cyclo[CH2CH2CH2CH2CH2] adsorbed on Rh(111) by optB88-vdW//rev-vdW-DF2 (remark: the same calculation in rev-vdW-DF2 missed its lab check) -> energy of adsorption (negative = exothermic) -0.72 eV, formation energy w.r.t. CH4(g) + H2(g) 2.76 eV
SiCl4 adsorbed on bare zinc-blende ZnS(110), undissociated, 0.82 molecules/nm² by ωB97M-V//r2SCAN+rVV10 (remark: the same calculation in r2SCAN+rVV10 missed its lab check; at best metastable, as a reacted form is lower in r2SCAN+rVV10) -> adsorption energy, defined as E(adsorbate/surface) − E(surface) − E(free adsorbate) -0.63 eV
W(CO)6 on the siloxane-terminated α-quartz SiO2(0001) surface, undissociated, 0.70 molecules/nm² by ωB97M-V//r2SCAN+rVV10 (remark: not checked against measurements) -> adsorption energy, defined as E(adsorbate/surface) − E(surface) − E(free adsorbate) -0.40 eV
atomic F adsorbed on Si0.5Ge0.5(100)-(2×1), with one Cl on each dimer atom, coverage 0.82 per nm² by r2SCAN+rVV10 (remark: not checked against measurements; one random arrangement of the alloy; a bond of the surface opens) -> adsorption energy, defined as E(adsorbate/surface) − E(surface) − E(free adsorbate) -4.04 eV, adsorption energy per half F2 molecule consumed, free F2 as reference -3.18 eV
H2O/fluorinated rutile-TiO2(110) (F_t 5.2 nm⁻², F_br 5.2 nm⁻²), undissociated, 0.87 molecules/nm² by r2SCAN+rVV10 (remark: not checked against measurements; depends on the slab's thickness; the surface is metastable, as it has a lower form) -> adsorption energy, defined as E(adsorbate/surface) − E(surface) − E(free adsorbate) -0.57 eV
SiMe3(NHSiMe3) adsorbed on fluorinated α-Al2O3(0001), with 15.3 bridging F per nm², coverage 0.73 per nm², intact by rev-vdW-DF2//r2SCAN+rVV10 (remark: not checked against measurements) -> adsorption energy, defined as E(adsorbate/surface) − E(surface) − E(free adsorbate) -0.41 eV
BuPO3H2 adsorbed on TiN(111), with a full layer of O in the places of the next N, and H on one O in three, undissociated, 0.62 molecules/nm² by vdW-DF2 (remark: not checked against measurements; an idealized termination) -> adsorption energy, defined as E(adsorbate/surface) − E(surface) − E(free adsorbate) -1.30 eV
AlMe2(OiPr) adsorbed on bare Mo(110), coverage 0.89 per nm², intact by r2SCAN+rVV10 (remark: this method missed its lab check; counts from the monomer, though the vapour can be largely dimers; at best metastable, as a reacted form is lower in r2SCAN+rVV10) -> adsorption energy, defined as E(adsorbate/surface) − E(surface) − E(free adsorbate) -2.84 eV
CH3NCNCH3 adsorbed on Si-terminated CoSi2(111) precovered with 5.4 Cl per nm², slab area 1.12 × 10⁻¹⁴ cm² per cell by r2SCAN+rVV10//rev-vdW-DF2 (remark: the same calculation in rev-vdW-DF2 missed its lab check on clean surfaces; the surface itself rearranges; the layer has a lower arrangement that the search missed) -> energy of adsorption (negative = exothermic) -3.94 eV, weakening of adsorption relative to the clean surface (positive if weaker) -1.12 eV
O2 adsorbed on β-Si3N4(0001) with 6.0 OH and 6.0 NH per nm², coverage 0.67 per nm², intact by RPBE-D3//r2SCAN+rVV10 (remark: not checked against measurements; the surface is metastable, as it has a lower form) -> adsorption energy, defined as E(adsorbate/surface) − E(surface) − E(free adsorbate) -0.10 eV
CH3 adsorbed on Al-terminated θ-CuAl2(001) by r2SCAN+rVV10//rev-vdW-DF2 (remark: the same calculation in rev-vdW-DF2 missed its lab check) -> energy of adsorption (negative = exothermic) -2.11 eV, formation energy w.r.t. CH4(g) + H2(g) 0.24 eV
HNMe2 adsorbed on Si(100)-(2×1), with one OH and one H on each dimer, and every OH on the same side of the row, coverage 0.85 per nm², intact by RPA@PBEsol//r2SCAN+rVV10 (remark: not checked against measurements) -> adsorption energy, defined as E(adsorbate/surface) − E(surface) − E(free adsorbate) -0.69 eV
CH3N(CH3)CHCHN(CH3)CH3* on the Ni-terminated δ-Ni2Si(100) surface (axes b < a < c) by rev-vdW-DF2 (remark: this method missed its lab check) -> energy of adsorption (negative = exothermic) -2.40 eV, formation energy relative to CH4(g), NH3(g) and H2(g) 4.39 eV
Ni(tmeda)Cl2 adsorbed on Al/Ni-terminated NiAl(110) precovered with 12.2 Al per nm², 1.64 nm² cell, tmeda: tetramethylethylenediamine by rev-vdW-DF2 (remark: this method missed its lab check on clean surfaces; an adsorbed state may be short-lived; it may split as it lands) -> energy of adsorption (negative = exothermic) -2.01 eV, weakening of adsorption relative to the clean surface (positive if weaker) -0.39 eV
HBr on the bare AlN(10-10) surface, undissociated, 1.08 molecules/nm² by RPBE-D3//r2SCAN+rVV10 (remark: not checked against measurements; at best metastable, as a reacted form is lower in r2SCAN+rVV10) -> adsorption energy, defined as E(adsorbate/surface) − E(surface) − E(free adsorbate) -0.69 eV
CF3COOH adsorbed on bare Cu(111), coverage 1.14 per nm², intact by vdW-DF2 (remark: the same calculation in r2SCAN+rVV10 missed its lab check) -> adsorption energy, defined as E(adsorbate/surface) − E(surface) − E(free adsorbate) -0.30 eV
Mo(C6H6)2 bound to the silicon-terminated (10-11) face of hexagonal-phase MoSi2 by RPBE//rev-vdW-DF2 (remark: the same calculation in rev-vdW-DF2 missed its lab check) -> energy of adsorption (negative = exothermic) -0.24 eV, formation energy referenced to solid Mo and gas-phase CH4 and H2 15.61 eV
SiCl3OC(CH3)(CHC(CH3)(O))* on mixed Ni/Si-terminated NiSi(111) by optB88-vdW//rev-vdW-DF2 (remark: the same calculation in rev-vdW-DF2 missed its lab check; a lower, chelated state may have been missed) -> energy of adsorption (negative = exothermic) -2.31 eV, ΔE_form against gas-phase CH4, H2O, SiH4, HCl and H2 -0.03 eV
(2,4-dimethylpentadienyl)(ethylcyclopentadienyl)ruthenium adsorbed on bare Co(0001), undissociated, 0.68 molecules/nm² by r2SCAN+rVV10 (remark: this method missed its lab check; partly dissociated, with a bond stretched by over 18%; at best metastable, as a reacted form is lower in r2SCAN+rVV10) -> adsorption energy, defined as E(adsorbate/surface) − E(surface) − E(free adsorbate) -2.07 eV
atomic H adsorbed on GaAs(110), with one OH on each top Ga and one H on each top As, coverage 0.74 per nm² by RPBE-D3//r2SCAN+rVV10 (remark: not checked against measurements; the surface is metastable, as it has a lower form; at best metastable, as a reacted form is lower in r2SCAN+rVV10; a bond of the surface opens) -> adsorption energy, defined as E(adsorbate/surface) − E(surface) − E(free adsorbate) -0.73 eV, adsorption energy per half H2 molecule consumed, free H2 as reference 1.56 eV
NH adsorbed on Ru(0001), with a full layer of H in fcc hollows, coverage 0.99 per nm², intact by vdW-DF2 (remark: not checked against measurements; at best metastable, as a reacted form is lower in r2SCAN+rVV10; a bond of the surface opens) -> adsorption energy, defined as E(adsorbate/surface) − E(surface) − E(free adsorbate) -3.39 eV
RuO4 adsorbed on chlorinated monoclinic HfO2(-111), with 2.3 terminal Cl and 6.9 bridging Cl per nm², coverage 0.76 per nm², intact by ωB97M-V//r2SCAN+rVV10 (remark: not checked against measurements) -> adsorption energy, defined as E(adsorbate/surface) − E(surface) − E(free adsorbate) -0.39 eV
SiH(NMe2)3 adsorbed on fluorinated wurtzite ZnO(10-10), with 11.9 F per nm², undissociated, 0.75 molecules/nm² by ωB97M-V//r2SCAN+rVV10 (remark: not checked against measurements; the surface is metastable, as it has a lower form; a bond of the surface opens) -> adsorption energy, defined as E(adsorbate/surface) − E(surface) − E(free adsorbate) -1.61 eV
atomic H adsorbed on fluorinated bixbyite Y2O3(111), with 9.3 F per nm², coverage 0.52 per nm² by r2SCAN+rVV10 (remark: not checked against measurements; a self-trapped state could be lower; the gap nearly closes, so it's sensitive to the cell and method; one of several forms of this termination) -> adsorption energy, defined as E(adsorbate/surface) − E(surface) − E(free adsorbate) -0.87 eV, adsorption energy per half H2 molecule consumed, free H2 as reference 1.47 eV
HCl on an unsupported h-BN monolayer, undissociated, 0.74 molecules/nm² by rev-vdW-DF2//r2SCAN+rVV10 (remark: not checked against measurements) -> adsorption energy, defined as E(adsorbate/surface) − E(surface) − E(free adsorbate) -0.18 eV
cyclo-CH2CH2CH2CH2CH2 adsorbed on W(110) by r2SCAN+rVV10//rev-vdW-DF2 (remark: the same calculation in rev-vdW-DF2 missed its lab check) -> energy of adsorption (negative = exothermic) -0.69 eV, formation energy w.r.t. CH4(g) + H2(g) 3.24 eV
SiH3(NMe2) adsorbed on fluorinated monoclinic ZrO2(-111), with 18.0 F per nm², undissociated, 0.75 molecules/nm² by rev-vdW-DF2//r2SCAN+rVV10 (remark: not checked against measurements; the surface is metastable, as it has a lower form; a bond of the surface opens) -> adsorption energy, defined as E(adsorbate/surface) − E(surface) − E(free adsorbate) -0.60 eV
HCl adsorbed on Cl-terminated Ge(111), with one Cl on each top Ge atom, undissociated, 0.80 molecules/nm² by r2SCAN+rVV10 (remark: not checked against measurements) -> adsorption energy, defined as E(adsorbate/surface) − E(surface) − E(free adsorbate) -0.16 eV
TiBr4 adsorbed on the TiSi2 (131) facet terminated by silicon and titanium (C54 structure, a axis shortest, c axis longest) by RPBE//rev-vdW-DF2 (remark: the same calculation in rev-vdW-DF2 missed its lab check; some starts fell apart, so it may be short-lived) -> energy of adsorption (negative = exothermic) -1.71 eV, formation energy referenced to solid Ti and gas-phase HBr and H2 -6.47 eV
C2H6/β-Ga2O3(010) (clean surface), undissociated, 0.73 molecules/nm² by ωB97M-V//r2SCAN+rVV10 (remark: the surface is metastable, as it has a lower form) -> adsorption energy, defined as E(adsorbate/surface) − E(surface) − E(free adsorbate) -0.61 eV
cyclo[C(CHCH3)CHCHCHCH] adsorbed on Al-terminated RuAl(100) precovered with 7.4 Al per nm², slab area 1.07 × 10⁻¹⁴ cm² per cell by rev-vdW-DF2 (remark: this method missed its lab check on clean surfaces; an adsorbed state may be short-lived) -> energy of adsorption (negative = exothermic) -1.98 eV, weakening of adsorption relative to the clean surface (positive if weaker) 0.66 eV